Calculated properties

Within r²SCAN, Fe3Co3Pd4 [P3m1] is found to have a total magnetic moment per atom of 1.58 μ_B/atom.